| crystal | case | method | remark | energy of the transition state less that on the clean surface, both relative to the gas [eV] |
|---|---|---|---|---|
| reaction Ru(cymene)(chd)* + O* → Ru(chd)* + cyclo[C(CH(CH3)2)CH(O)CHC(CH3)CHCH]* on Ru(0001) precovered with 5.0 O per nm² | 1.59 nm² cell, chd: 1,3-cyclohexadiene, cymene: p-cymene | optB88-vdW//rev-vdW-DF2 | the same calculation in rev-vdW-DF2 missed its lab check on clean surfaces' barriers; only an estimate, as no saddle converged; the clean surface's cell may differ in width; the clean surface's value is doubtful | 0.94 |